| Formula | Symmetry | System | Functional | Remark | Result |
|---|---|---|---|---|---|
| Ba3Al3SiGe2 | R32 | (10-10) surface, 4.4 Å film | GGA-PBE | doubtful | average DOS within approximately ±0.2 eV of the Fermi level 0.357 states/eV per atom |
| SnVSSe3 | Cm, monoclinic | - | GGA-PBE | - | average DOS within approximately ±0.2 eV of the Fermi level 0.475 states/eV per atom; spin polarization around the Fermi energy 36.28 %; maximum site-projected spin moment 0.724 μ_B |
| rock-salt TiN | Fm-3m, cubic | (110) facet, 10.5-Å-thick slab | LDA | - | average DOS within approximately ±0.2 eV of the Fermi level 0.471 states/eV per atom |
| CoRh | R-3m, rhombohedral | (10-11) facet, 6.7-Å-thick slab | GGA-PBEsol | - | average DOS within approximately ±0.2 eV of the Fermi level 1.498 states/eV per atom; spin polarization around the Fermi energy -18.30 %; maximum site-projected spin moment 1.799 μ_B |
| PdNiSi2 | Pmn21 | (100) surface, 8.5 Å film | GGA-PBEsol | - | average DOS within approximately ±0.2 eV of the Fermi level 0.400 states/eV per atom |
| body-centered cubic Mo | - | (110) facet, 6.6-Å-thick slab | GGA-PBE | - | average DOS within approximately ±0.2 eV of the Fermi level 1.040 states/eV per atom |
| MoGe2 | - | (001) surface slab, t ≈ 12 Å, outermost Ge atoms replaced with Si | GGA-PBE | - | average DOS within approximately ±0.2 eV of the Fermi level 0.529 states/eV per atom |
| Ag | Fm-3m | (111) surface, 9.4 Å film | GGA-PBEsol | - | average DOS within approximately ±0.2 eV of the Fermi level 0.307 states/eV per atom |
| L12 Pd3Au | Pm-3m | (111) surface, 9.1 Å film | LDA | doubtful | average DOS within approximately ±0.2 eV of the Fermi level 1.496 states/eV per atom |
| GaTi2SeS2 | C2, monoclinic | (100) facet, 7.1-Å-thick slab | GGA-PBE | - | average DOS within approximately ±0.2 eV of the Fermi level 0.646 states/eV per atom |
| CoNbTe2 | P21/c, monoclinic | 2D form, layer count 2 | PBE+D3(BJ) | - | average DOS within approximately ±0.2 eV of the Fermi level 0.803 states/eV per atom |
| SiC | P63/mmc, hexagonal | (10-10) facet, 12.4-Å-thick slab | WC | - | average DOS within approximately ±0.2 eV of the Fermi level 0.351 states/eV per atom |